Simulation summary

trigonal GaAl₂BAs₄ (space group No. 156) by PET-OMAD-S (machine-learned potential) => atomic volume 20.5 Å^3/atom
ilmenite-type zinc metasilicate, -2.25% [1-100] uniaxial strain, lateral dimensions fixed by PBEsol (remark: without LO-TO splitting) => highest phonon wavenumber at q = 0 (without LO–TO splitting) 794 cm⁻¹
monoclinic Sr₂CdIn₃ (space group No. 8) by PBEsol => bulk resistivity at room temperature 37.1 μΩ cm
TiNb2Al (space group P42/mmc) by MACE-MPA-0 (machine-learned potential) => bulk modulus B 137 GPa